We ran ωB97X-D3(BJ) on the exit-channel complex of the gas-phase NiHCl + AlH3 → NiH2 + AlH2Cl ligand exchange (triplet multiplicity) and found that its fragment spin population of reactant 1 is 1.80.
We ran PBEsol on HSE06 geometries on technetium on the hafnium site in monoclinic hafnium dioxide (P2_1/c, No. 14) (charge -1, spin 1, about C1 symmetry, nucleus: O with 3 Hf at 2.08 to 2.13 Å, 2.66 Å from the atom with the most spin) and found that its ¹⁷O hyperfine coupling (Axx + Ayy + Azz)/3 is -14.8 MHz, its ¹⁷O anisotropic HFCC A_aniso (A∥ = A_iso + 2A_aniso) is -3.34 MHz, its ¹⁷O quadrupole coupling constant is 1.20 MHz and its atomic spin population (Voronoi partitioning) is 0.053 electrons.
When PtAl2 (Fm-3m) (fluorite-type structure, at 8 GPa hydrostatic pressure, shear on (001) along [110] with other stresses relaxed, stress and strain relative to the pressurized state) is calculated with r2SCAN, the strain normal to the shear plane at 1.4% shear strain is 0.0 %, the strain normal to the shear plane at 3.5% shear strain is -0.1 % and the strain normal to the shear plane at 7% shear strain is -0.6 %.
When Ruddlesden-Popper Sr5Ti4O13 with Sr-site Ca substitution (x = 1/2 per formula unit) (stress-free, space group P1, the ideal Ruddlesden-Popper cell's axes a ≤ b, single domain at 0 K and fixed strain) is calculated with PBEsol (remark: the same calculation in r2SCAN+rVV10 missed its lab check; the cell is polar, so this may be a frozen ferroelectric's response), the large-signal εr (E ∥ a, ±1 MV/cm) is 186, the induced dipole moment per unit volume along a at 1 MV/cm (stiffer bias polarity) is 14.54 μC/cm2, the a-axis stored energy density U at 1 MV/cm for the stiffer polarity is 4.87 J/cm³, the induced polarization along the a axis at 1 MV/cm for the softer field polarity is 18.23 μC/cm2 and the stored energy density at 1 MV/cm along a (softer field polarity) is 5.38 J/cm³.
When thermal atomic layer deposition of Mo5Si3 from Mo(C6H6)2 followed by SiH3CH3 on the Si-terminated Mo5Si3(110) surface (doses: 10 Pa for 2 s then 100 Pa for 10 s, with 5 s purges) is calculated with a mean-field microkinetic model on RPBE//rev-vdW-DF2 (worse than guessing on published processes) (remark: this model missed its lab check; the model has no sink for the precursor's carbon, so any that stays limits growth; no growth of Mo5Si3, with solid C favoured; that may be false, as this functional puts deposition too far uphill), the net Mo GPC at 100 °C is 0.00 atoms/nm², the net Si GPC at 100 °C is 0.00 atoms/nm², the net Mo GPC at 200 °C is 0.00 atoms/nm² and the net Si GPC at 200 °C is 0.00 atoms/nm².
When the Ga_In-Zn_In associate in bixbyite In2O3 (Ia-3) (charge -1, on the In site with 6 O at 2.18 Å and the In site with 6 O at 2.13 to 2.23 Å, atom: O with 1 Ga at 1.99 Å, 2 In at 2.12 to 2.19 Å and 1 Zn at 2.30 Å, 2.0 Å from the defect) is calculated with r²SCAN ΔSCF (remark: such values missed their lab check), the O 1s XPS chemical shift relative to the defect-free host is -0.76 eV, the O 1s BE shift due to initial-state effects, relative to the perfect lattice is -0.76 eV and the final-state contribution to the O 1s core-level shift relative to the perfect crystal is 0.00 eV.
We ran binary-encounter-Bethe (BEB) theory on G0W0 levels//ωB97X-D3(BJ) on gaseous V(OH)(OEt)3 (name: triethoxo(hydroxo)vanadium) (remark: not checked against measurements) and found that its total electron impact ionisation cross-section at 10 eV is 0.0751 Å², its total electron impact ionisation cross-section at 12 eV is 0.734 Å², its total electron impact ionisation cross-section at 15 eV is 3.23 Å², its total electron impact ionisation cross-section at 20 eV is 9.26 Å², its total electron impact ionisation cross-section at 30 eV is 18.4 Å² and its total electron impact ionisation cross-section at 50 eV is 26.5 Å².
We ran r²SCAN on r²SCAN+rVV10 geometries on the reaction Hf-O + H2 → Hf-H + H-O of one molecule with one Hf-O bond in glassy Hf2Si2O5N2 (min. found across such bonds) (remark: barely checked against measurements; a learned potential made the glass; probably about 0.2 eV too low, to judge by coupled cluster on molecules; the search is unsure in glasses with a metal; the attacked bond doesn't fully break; a higher saddle may lie on the way) and found that its energy of the transition state with respect to the separated reactants (free molecule and glass) is 0.82 eV.
When the dissociation of adsorbed MoO2Br2 into adsorbed MoO2Br and Br on O-precovered Mo(321) (10.8 O atoms per nm²) (1.11 nm² surface supercell) is calculated with RPBE//rev-vdW-DF2 (remark: the layer rearranges into a higher form than its reference, and a lower one may exist; the clean surface's value is doubtful), the transition-state energy relative to that on the clean surface, both referenced to the gas phase is 3.56 eV.
We ran HSE06 on a Ca_Sn center in tetragonal rutile SnO2 (charge 0, spin 1, about C2v symmetry, nucleus: Sn with 6 O at 1.99 to 2.08 Å, 4.78 Å from the atom with the most spin, mean of 2 alike) (remark: the isotropic part lacks core polarization) and found that its ¹¹⁹Sn isotropic hyperfine parameter is 6.24 MHz and its anisotropic ¹¹⁹Sn hyperfine coupling constant b (A∥ = a + 2b) is 0.10 MHz.
We ran harmonic transition-state theory on rev-vdW-DF2 on the reaction Ru(dmbd)(CO)3* → Ru(dmbd)(CO)2* + CO* on Al-terminated RuAl(100) precovered with 1.9 CH3CH(CH2)CH3 per nm² (1.61 nm² cell, dmbd: 2,3-dimethylbutadiene) (remark: this method missed its lab check on clean surfaces' barriers; the saddle has no imaginary mode on a rigid slab; any barrier to entering the layer is left out; may be too fast, as any rise to the separated fragments isn't counted) and found that its base-10 logarithm of the reaction probability per incident gas molecule at 300 °C, if not blocked by the layer is -0.1.
When an O atom (of a hydroxyl; neighbours Zn at 2.08 Å (which has 4 O), Zn at 2.08 Å (5 O), In at 2.18 Å (5 O); H at 0.988 Å; 0.99 Å from the defect) at interstitial H (charge +1; as a hydroxyl; nearest metals Zn at 2.5 Å, Zn at 2.6 Å, Ga at 2.7 Å, In at 2.7 Å and In at 2.9 Å) in amorphous In-Ga-Zn-O (In:Ga:Zn = 2:2:1) is calculated with LAK with a full core hole on r²SCAN geometries (remark: such values missed their lab check; a learned potential made the glass), the chemical shift of the O K absorption edge onset vs. the same atom with the defect absent is 2.64 eV and the O K-edge XAS spectral centroid relative to that of the same atom in the absence of the defect is 1.02 eV.